O3-type NaCrS2, (0001) plane strained biaxially by -3%
functional: MACE-MPA-0 (machine-learned potential)
remark: without LO-TO splitting
highest phonon wavenumber at q = 0 (without LO–TO splitting): 314 cm⁻¹

Pt4NiAl3 (P3m1, trigonal)
functional: MACE-MPA-0 (machine-learned potential)
remark: without LO-TO splitting
highest phonon wavenumber at q = 0 (without LO–TO splitting): 370 cm⁻¹